With PBEsol, we obtain for trigonal Pt$_{2}$Ni$_{3}$Sn$_{4}$ in P3m1 a calculated E$_{g}$ of 0.00 eV.
With r2SCAN, we obtain for the (010) face of orthorhombic AgSbSe in Pnma (10.7 Å thick layer) a calculated E$_{g}$ of 0.00 eV.
Calculations on the (100) face of tetragonal Pb$_{2}$CdSSe$_{2}$ in I4mm (8.4 Å thick layer) with HSE06 yield a calculated E$_{g}$ of 1.71 eV.
Calculations on Ba3Pd2Ga2 in Immm with HSE06 yield a calculated E$_{g}$ of 0.00 eV.
Calculations on the (110) face of cubic V$_{3}$W in Fm$\bar{3}$m (10.6 Å thick layer) with HSE06 yield a calculated E$_{g}$ of 0.00 eV.
With r2SCAN+SOC, we obtain for the (11$\bar{2}$0) face of trigonal HfNbCN in P3m1 (4.7 Å thick layer) a calculated E$_{g}$ of 0.00 eV.
With vdW-DF-C09, we obtain for the (10-10) surface of Y3IrAg2 in P-3m1 (17.1 Å film) a calculated E$_{g}$ of 0.00 eV.
Calculations on the (010) face of orthorhombic MgPtPd$_{4}$ in Cmmm (5.8 Å thick layer) with HISS yield a calculated E$_{g}$ of 0.00 eV.
With r2SCAN, we obtain for the (110) surface of Ti2MoCu in Fm-3m (6.5 Å film) a calculated E$_{g}$ of 0.00 eV.
Calculations on monoclinic Mg$_{2}$Zn$_{3}$SSe$_{4}$ in Cm with HSEsol yield a calculated E$_{g}$ of 2.73 eV.
With LDA, we obtain for the (10$\bar{1}$0) face of trigonal Nb$_{2}$W$_{4}$Mo$_{3}$ in P$\bar{3}$m1 (7.8 Å thick layer) a calculated E$_{g}$ of 0.00 eV.
With PBEsol, we obtain for a film, in (110) orientation, of PtAl (thickness ≈ 9 Å, Si substituted for the outermost Al) a calculated E$_{g}$ of 0.00 eV.